Computed values

crystal	symmetry	case	method	remark	result
alpha-cristobalite SiO₂ (101) surface carrying 4.9 × 10¹⁴ single silanols/cm²	-	band of the Si-O stretch of OH bonded to Si (mixed with the motion of the slab's own bonds; the higher in wavenumber of 2 such; one mode per cell) at the reacting site after the step O-H* + SiH3(NiPr2) → O-SiH3* + HNiPr2, supercell cross-section 1.6 nm²	rev-vdW-DF2	not checked against measurements; another conformer than in r2SCAN+rVV10; the product may have lower forms	integrated IR absorption intensity per cell, polarised along the surface normal 46 km/mol
intermediate 1 for Si-N cleavage of Si(NH₂)₂(OH)-NHSiH₃ (Si3N4 cluster model) by HF in aqueous solution	-	1 further explicit water, etchant at 1 mol/L, associative path; at this point: adduct	B3LYP-D4/C-PCM	-	Si–N distance to the leaving group 1.735 Å; interatomic distance between Si and F in the new bond 1.721 Å; angle between the newly formed bond and the leaving-group bond 91 degrees
moly disulfide	-	lattice Mo atom given an initial recoil energy, 2H phase, one run with a 15.7 eV PKA bonded to 6 S atoms, 150-atom cell at 0 K, r2SCAN+rVV10 lattice constants, PKA launched ~3° off [0001] and 48° from the vector to a bonded neighbour, aimed 0.2 Å wide of the S atom 4.7 Å in front	HSE06 on r2SCAN geometries	not checked against measurements; run without spin, though a magnetic state lies lower	total formation energy of the relaxed residual defects 8.10 eV
reaction Ir(MeCp)(chd)* → Ir(MeCp)* + chd* on Ir(211) precovered with 5.5 H per nm²	-	1.82 nm² cell, chd: 1,3-cyclohexadiene	harmonic transition-state theory on r2SCAN+rVV10//rev-vdW-DF2	the same calculation in rev-vdW-DF2 missed its lab check on clean surfaces' barriers; an adsorbate's ring lies on the surface, and has nearly left its metal; may be too fast, as any rise to the separated fragments isn't counted	lg(k_fwd/s⁻¹) at 200 °C 9.5; lg(k_fwd/s⁻¹) at 300 °C 10.1; lg(k_fwd/s⁻¹) at 400 °C 10.5
amorphous mixed oxide of indium, gallium and zinc in the atomic proportions 2:1:1	-	O atom (bonded to 4 In; 3.83 Å from the defect) at interstitial H (charge -1; as H on metal; nearest metals In at 1.8 Å, In at 2.1 Å, In at 2.8 Å, Ga at 3.1 Å and In at 3.2 Å)	LAK on r2SCAN geometries	such values missed their lab check; a learned potential made the glass; usually not the lowest form at this charge	C_Q(¹⁷O) -2.99 MHz
bilayer of GaSe-type GaInS2 (S-In-Ga-S from the bottom) on SnS2 sliding from AbC AccA to AbC BaaB stacking	-	stacking listed bottom to top, anions in uppercase, layers strained to a common in-plane lattice constant	optB86b-vdW	not checked against measurements	in-plane lattice constant 3.696 Å; change in the electrostatic potential discontinuity, top-side minus bottom-side vacuum -44.1 mV; switchable 2D polarisation (half the magnitude of the change in vertical dipole per unit area) 0.195 pC/m; ideal interlayer shear strength for sliding from AbC AccA stacking 353 MPa
a parallel bilayer of CdCl2 on HfSe2 in AbC AbC stacking	-	sites lettered from the bottom, anions in capitals, strained to a common lattice	rev-vdW-DF2	not checked against measurements	calculated VBM–CBM gap 0.6 eV
h-boron nitride	-	complex of substitutional magnesium on the boron site and substitutional carbon on the boron site, at the measured lattice, charge -1, spin 1/2, about C1 symmetry, nucleus: B with 3 N at 1.44 to 1.46 Å, 2.48 Å from the atom with the most spin	r2SCAN on HSE06 geometries	this charge is never the stable one; in a test radical the isotropic part was over 25% off the all-electron value	¹¹B Fermi contact term A_iso 6.93 MHz; dipolar hyperfine coupling T of ¹¹B (A∥ = a_iso + 2T) 2.89 MHz
gas-phase oxidative addition NbCp(CO)3 + CH4 → NbH(CH3)Cp(CO)3	-	-	ωB97X-D3(BJ)	-	Hirshfeld charge of the niobium atom in the product 0.37 e
clean Pd(111)	-	Cl atom (in Cl4W; bonded to W) of the adsorbed product of the step WCl5 → WCl4* + Cl*, surface concentration Γ = 0.95 nm⁻²	r2SCAN+rVV10	the product may have lower forms	d(Cl–W) 2.30 Å; height h above the top non-H atom of the adsorbate-free slab 2.9 Å
MgO	Fm-3m	Li on Mg's site, charge 0, spin 1/2, about C4v symmetry, nucleus: O with 5 Mg at 2.14 to 2.21 Å and 1 Li at 2.30 Å, with the most spin	PBEsol on HSE06 geometries	HSE06, which gave the structure, may spread the hole too far	¹⁷O isotropic hyperfine coupling constant -14.8 MHz; ¹⁷O dipolar hyperfine coupling T (A∥ = a_iso + 2T) -48.0 MHz; quadrupolar coupling constant χ of oxygen-17 -5.84 MHz; net spin within the atom's Voronoi cell 0.325 electrons
SrTiO₃/CaTiO₃ superlattice (perovskite structure, (110) orientation)	-	3 and 1 cation planes in turn, stress-free, space group Pnc2	r2SCAN+rVV10	not checked against measurements	normalised weight w_O at the valence band edge 0.97; normalised weight w_Ti at the conduction band edge 0.94
amorphous mixed oxide of indium, gallium and zinc in the atomic proportions 1:1:4	-	12 Ga atoms, pristine, quenched model 5	DFT-r2SCAN	such values missed their lab check; a learned potential made the glass	mean absolute C_Q(⁷¹Ga) (all sites) 12.0 MHz
beta-trisilicon tetranitride	-	complex of substitutional carbon on the silicon site and substitutional carbon on the silicon site, net magnetization 0 μB (q = -2), 1 μB (q = -3), metastable geometry for q = -2	DD-r2SCAN	it has rearranged away from the named sites; one charge is never the lowest (negative U); one vibration describes it poorly; such values missed their lab check	Huang–Rhys factor in charge state -2, starting from the geometry of charge state -3 21; effective vibrational energy ħΩ of the charge -2 state along the -2/-3 configuration coordinate 64 meV; Huang–Rhys factor in charge state -3, starting from the geometry of charge state -2 39; effective vibrational energy ħΩ of the charge -3 state along the -2/-3 configuration coordinate 60 meV; emission FWHM at 0 K for hole capture in charge state -3 0.43 eV
amorphous In-Ga-Zn oxide (In:Ga:Zn = 5:1:6)	-	In atom (with a share of the trapped electrons; neighbours O at 2.10, 2.14 and 2.30 Å; nearest metal Zn at 2.93 Å; 1.77 Å from the defect) at an O vacancy (charge 0; the missing O was bonded to 1 In and 3 Zn; nearest metals In at 1.8 Å, Zn at 1.9 Å, Zn at 2.1 Å, Zn at 2.7 Å and Zn at 3.7 Å)	DFT-r2SCAN	not checked against measurements; a learned potential made the glass; with the core hole its sign may differ	initial-state indium 1s core-electron binding energy minus its mean value in the film without defects 0.54 eV; initial-state In 1s core-level binding energy shift relative to the same atom in the defect-free structure 0.00 eV
monoclinic hafnium(IV) oxide	-	interstitial iridium atom, charge +2, spin 1/2, about Ci symmetry, nucleus: Hf with 7 O at 2.04 to 2.26 Å, 3.78 Å from the atom with the most spin, mean of 2 alike	PBEsol on HSE06 geometries	hardly checked against measurements for such a metal; the isotropic part lacks core polarization	isotropic component of the ¹⁷⁷Hf hyperfine tensor -1.92 MHz; axial part (A∥ − A_iso)/2 of the ¹⁷⁷Hf hyperfine tensor -0.11 MHz
H-terminated Si(110) (one H per surface Si atom)	-	etch step (*Si)(*SiH)SiI2 + HI(g) → (*Si)SiI3 + *SiH2 (HI breaking the Si-Si chain bond; once the site has reacted with 1 HI), supercell cross-section 1.25 nm²	r2SCAN+rVV10	not checked against measurements; other bonds change too	E(product) − E(separated reactants) -1.80 eV
a-InGaZnO₄ obtained at a quenching rate of 3 K ps⁻¹	-	H atom (neighbours Ga at 1.61 Å (which has 3 O), In at 2.02 Å (4 O); nearest O at 2.40 and 2.51 Å) at an O vacancy with one H 4.1 Å away (charge 0; as H on metal; the missing O was bonded to 1 In, 1 Ga and 1 Zn; the metals nearest to the vacant site are In at 2.2 Å, Zn at 2.3 Å, In at 2.5 Å, Zn at 2.5 Å and Zn at 3.2 Å)	HSE06 on r2SCAN geometries	a learned potential made the glass; the structure isn't a minimum in HSE06; it may ionize in a larger cell; this form is never the stable one in HSE06	s-orbital spin population in the atom's PAW sphere 0.003 electrons
monoclinic HfO₂(001) film on an amorphous SiO₂ substrate	-	Si atom (bonded to 4 O at 1.58 to 1.70 Å; 1.8 Å from the defect's centre; 1.1 Å into the amorphous SiO2 from the interface) at an O vacancy (charge +2; 0.6 Å into the amorphous SiO2 from the interface) in a stack	HSE06 ΔSCF	atoms' shifts narrowly missed their lab check; one small model of the interface; atoms move off their sites; the frozen core made Si's shifts 12% too large in test molecules	silicon 2p binding energy minus its average over the interior of the amorphous SiO₂ lacking the defect 0.88 eV
polar orthorhombic (Pca21) Hf₀.₅Zr₀.₅O₂ with Al on 6.25% of the cation sites and Ta on 6.25% of the cation sites	-	(001) thin film, 0% epitaxial strain, one Hf₁₄Zr₁₄Al₂Ta₂O₆₄ SQS supercell, lowest unconstrained path found for ferroelectric switching of 32 f.u.	DFT (LDA)	not checked against measurements	polarisation switching barrier 37.8 meV per formula unit
wurtzite GaN	P63mc	F on N's site next to Mg on Ga's site, charge 0, spin 1/2, about C1 symmetry, nucleus: N with 4 Ga at 1.93 to 1.95 Å, 1.95 Å from the atom with the most spin	PBEsol on HSE06 geometries	this charge is never the stable one	¹⁴N isotropic hyperfine coupling constant 31.1 MHz; ¹⁴N dipolar HFCC A_dip (A∥ = A_iso + 2A_dip) 3.16 MHz; ¹⁴N quadrupole coupling constant e²qQ/h -0.16 MHz; net spin within the atom's Voronoi cell 0.074 electrons
oxygen loss from adsorbed HCOOH (HCOOH* → CHOH* + O*) on the Rh(211) slab carrying 1.7 preadsorbed C5H4Me groups per nm²	-	cell cross-section 1.78 nm^2	rev-vdW-DF2	this method missed its lab check on clean surfaces' barriers; the layer has a lower arrangement that the search missed; any barrier to entering the layer is left out	E_TS relative to the gas-phase reactant -0.18 eV
alpha-aluminum(III) oxide	R3̄c	complex of the aluminum vacancy and substitutional hafnium on the aluminum site, charge +2, spin 2, about C1 symmetry, nucleus: Hf with 6 O at 1.93 to 2.22 Å, part of the defect, 4.4 Å from the atom with the most spin	r2SCAN on HSE06 geometries	the ground state is unsure; the isotropic part lacks core polarization	isotropic component of the ¹⁷⁷Hf hyperfine tensor -0.53 MHz; axial part (A∥ − A_iso)/2 of the ¹⁷⁷Hf hyperfine tensor 0.13 MHz
cubic yttrium sesquioxide	-	complex of substitutional nitrogen on the oxygen site and substitutional germanium on the yttrium site, charge +3, spin 1/2, on the Y site with 6 O at a mean 2.28 Å, about C1 symmetry, nucleus: Y with 6 O at 2.18 to 2.42 Å, 3.3 Å from the atom with the most spin	PBEsol on HSE06 geometries	-	net spin within the atom's Voronoi cell 0.007 electrons
wurtzite aluminium nitride	-	complex of substitutional zinc on the aluminum site and substitutional hafnium on the aluminum site, charge +1, spin 1/2, about Cs symmetry, nucleus: Hf with 5 N at 2.02 to 2.94 Å, part of the defect, 4.98 Å from the atom with the most spin	PBEsol on HSE06 geometries	-	net spin within the atom's Voronoi cell 0.004 electrons
ordered Hf₀.₅Zr₀.₅O₂	Pc	complex of substitutional scandium on the hafnium site and substitutional aluminum on the hafnium site, polar orthorhombic phase, Hf and Zr in alternate (001) planes, charge -1, spin 1/2, about C1 symmetry, nucleus: Hf with 7 O at 2.03 to 2.31 Å, 4.81 Å from the atom with the most spin	PBEsol on HSE06 geometries	this charge is never the stable one	net spin within the atom's Voronoi cell 0.001 electrons
gaseous SiH(NiPr2)	-	name: (diisopropylamido)hydridosilicon	binary-encounter-Bethe (BEB) theory on G0W0 levels//ωB97X-D3(BJ)	not checked against measurements	E(σ_max) for electron-impact ionization 69 eV
a-As₂Se₃	-	reaction Se-Se + H2O → Se-OH + H-Se of one molecule with one Se-Se bond, one 2.36 Å target bond screened for a low TS, attacked Se coordinated by 1 Se and 1 As, leaving Se coordinated by 1 Se and 1 As at 99° to the bond	r2SCAN+rVV10	this method missed its lab check on reaction energies; a learned potential made the glass	energy change on reaction, starting from the free gas and the gas-free glass (negative when favoured) 1.02 eV
an extra O atom in amorphous TaB2	-	in one cell, at the highest saddle of the easiest endless path, with nearby atoms Ta 1.98, Ta 2.00, Ta 2.04, B 2.07, B 2.10 Å away, without zero-point energy	DFT-r2SCAN	not checked against measurements; a saddle's energy may be too low, if the glass itself settled; for H in metallic glasses such barriers are mostly above the measured ones; a learned potential made the glass	permeability activation energy E_Φ per atom referenced to ³O₂(g) 0.59 eV
SnO	P4/nmm	litharge structure, in tension along [001], other stresses relaxed	r2SCAN+rVV10	-	elastic strain energy per atom under a tensile strain of 1% 0.2 meV/atom; elastic strain energy per atom under a tensile strain of 2.5% 1.1 meV/atom; elastic strain energy per atom under a tensile strain of 5% 4.0 meV/atom; elastic strain energy per atom under a tensile strain of 5.6% 4.8 meV/atom; elastic strain energy per atom under a tensile strain of 6.2% 5.7 meV/atom; elastic strain energy per atom under a tensile strain of 7.5% 7.8 meV/atom
amorphous mixed oxide of indium, gallium and zinc in the atomic proportions 1:3:6	-	O atom (bonded to 1 Ga and 2 Zn; to 1 In, 1 Ga and 2 Zn without the defect; 3.04 Å from the defect) at an O vacancy holding one H (charge -1; as H on metal; the missing O was bonded to 1 In, 1 Ga and 2 Zn; nearest metals Zn at 1.9 Å, Zn at 2.0 Å, Ga at 2.0 Å, In at 2.2 Å and Zn at 2.8 Å)	HSE06 on r2SCAN geometries	such values missed their lab check; a learned potential made the glass; it may ionize in a larger cell; metals trap two of the electrons, and in HSE06 such forms are almost never as stable as charge +1	C_Q(¹⁷O) 5.26 MHz
the third intermediate in the aqueous cleavage of the Si-O bond of SiF3-OZr(OH)3 (a cluster model of a silicate of Zr) by HF with H3O⁺	-	3 further explicit waters, etchant at 1 mol/L, its parts already together, associative path; at this point: adduct	B3LYP-D4/C-PCM	-	Si–O distance to the leaving group 1.798 Å